Computed values

compound; case; theory; remark; result
methylated a-SiO2 slab modeling SiOCH, bearing 2.8 Si-CH3 groups and 1.4 OH groups per nm²; (tert-butyl)(dimethylamino)dimethylsilane adsorbed, 1.45 nm² supercell; r²SCAN+rVV10; "one patch of a glass that a learned potential made; the slab may have a lower form"; "shortest distance from the molecule's N to the surface's H 1.64 Å; net Bader charge of the adsorbed molecule 0.08 e"
gas-phase dissociative electron attachment e⁻ + MoO2(OMe)2 → MoO(OMe)2⁻ + O; -; PBE0-D3(BJ)//ωB97X-D3(BJ); not checked against measurements; thermochemical threshold energy at 0 K 5.49 eV
insertion GeH4(g) + SiH2(g) → GeH3SiH3(g); -; collision theory for hard spheres 5 Å across; "not checked against measurements; no saddle was found, and the real rate may be far lower; may be far slower at low pressure"; "log10 of an upper bound on the rate constant in cm³ molecule⁻¹ s⁻¹ (100 °C, high-pressure limit) -9.3; log10 of an upper bound on the rate constant in cm³ molecule⁻¹ s⁻¹ (200 °C, high-pressure limit) -9.3; log10 of an upper bound on the rate constant in cm³ molecule⁻¹ s⁻¹ (300 °C, high-pressure limit) -9.2; log10 of an upper bound on the rate constant in cm³ molecule⁻¹ s⁻¹ (400 °C, high-pressure limit) -9.2"
SiHCl2 adsorbed on Ni/Si-terminated NiSi(111) precovered with 1.9 (Cp) per nm²; 1.54 nm² cell; optB88-vdW//rev-vdW-DF2; "the same calculation in rev-vdW-DF2 missed its lab check on clean surfaces; the clean surface's cell may differ in width"; change in adsorption energy from the clean surface (positive if weaker) -0.19 eV